First-principles data

Rh2Pt3(110) surface [No. 139], d_slab = 7.7 Å; DFT (PBEsol); γ_surf 2.44 J/m2